First-principles data

Formula  System  Method  Energy relative to the unstrained cell [meV/atom]  Mean in-plane stress, positive in tension [GPa]
corundum-type Ga₂O₃  -3.6% (10-10) biaxial strain  GFN1-xTB (tight binding)  17.59  -7.691